| crystal | space group | method | ρ_ab (phonon-limited, 300 K) [uOhm cm] | phonon-limited resistivity along the c axis at 300 K [uOhm cm] | λ | mean free path of electrons at 300 K [nm] |
|---|---|---|---|---|---|---|
| Sc4Ru3In | No. 123 | r²SCAN | 16.44 | 11.50 | 0.239 | 10.86 |
| SrNiGe2 | R-3m | PBEsol | 14.08 | 27.57 | 0.304 | 10.20 |